DFT results

## clean (001) surface of germanium with 2×1 periodicity, reaction AsH2C(CH3)3(g) → AsHC(CH3)3* + H* (dissociative adsorption) at neighbouring atoms of two dimers in one row (bare Ge and bare Ge), 2.56 nm² surface cell
r2SCAN+rVV10 results
d(As–Ge) at the TS (bond formed): 2.45 Å
d(H–Ge) at the TS (bond formed): 1.81 Å
TS bond length of the As–H bond that is cleaved: 1.88 Å
lower bound on the size of the imaginary frequency along the reaction coordinate at the TS: 770 1/cm

## clean, 2×1-reconstructed three-layer Ge film on Si(001), reaction AsH3(g) → AsH2* + H* (dissociative adsorption) at the two atoms of one dimer (bare Ge and bare Ge), 2.36 nm² surface cell
r2SCAN+rVV10 results
d(As–Ge) at the TS (bond formed): 2.47 Å
d(H–Ge) at the TS (bond formed): 1.99 Å
TS bond length of the As–H bond that is cleaved: 1.71 Å
lower bound on the size of the imaginary frequency along the reaction coordinate at the TS: 851 1/cm